Computed values

- hexagonal zinc monosulfide, (10$\bar{1}$0) surface plane, d$_{slab}$ = 9.8 Å: optB86b-vdW (remark: doubtful: it includes the strain energy of another functional's geometry) surface energy γ 0.59 J m⁻²
- Sb2Te3 [Pnma], sheet, 1 layer: LDA IP 5.05 eV
- alpha-germanium(II) telluride [R3m], (11$\bar{2}$0) surface plane, d$_{slab}$ = 6.2 Å: PBEsol surface energy γ 0.46 J m⁻²
- RuRh$_{2}$CoAl$_{4}$ [P4mm], (110) surface plane, d$_{slab}$ = 6.2 Å: PBEsol avg. NN distance r$_{NN}$ 2.499 Å, slab thickness d between the centres of the outermost atoms 4.273 Å, minimum atomic pair distance r$_{min}$ 2.378 Å